DFT results

Crystal & Space group & System & Theory & Remark & Work function [eV] & lab value \\
\hline
cubic Pt (platinum) & Fm-3m, No. 225 & (111) surface, 20.6-Å-thick slab & DFT (PBE) & - & 5.67 & work function = 5.8 eV (single crystal, (111) face) \\
tetragonal SrRh2Ge2 & I4/mmm, No. 139 & (101) surface, 3.9-Å-thick slab & r2SCAN meta-GGA & - & 4.55 & - \\
orthorhombic osmium diboride & Pmmn, No. 59 & (100) surface, 8.7-Å-thick slab & DFT (PBE) & - & 5.02 & - \\
hexagonal CrMoCN & P-6m2, No. 187 & (11-20) surface, 5.5-Å-thick slab & DFT (PBE) & doubtful & 3.88 & - \\